Calculated properties

Ni4Na3K3O8 (P1) | r²SCAN+U (remark: the magnetic order is undecided) | energy by which FM order is favored over the best competing order 0.0 meV per magnetic atom